With transition-state theory on optB88-vdW//r²SCAN+rVV10 (no better than guessing on published processes), we obtain for the initial uptake of tetrakis(dimethylamido)hafnium after the inhibitor HCOOH (100 Pa; a full layer wherever it stays) on adsorbate-free W(110) against non-crystalline Si3N4 with 4.3 NH2 and 4.3 NH per square nanometre (precursor pressure of 10 Pa) (remark: r2SCAN+rVV10 missed its lab check on sticking probabilities; first steps on ideal surfaces, not a film's selectivity; one patch of a glass that a learned potential made; the slab has a lower form; this approach missed its lab check on selectivity; uptake on Si3N4 is rough; uptake on W(110) may be too high) a log10 of the uptake rate on W(110) over that on Si3N4 (150 °C) of -7.3 and a log10 of the uptake rate on W(110) over that on Si3N4 (250 °C) of -6.4.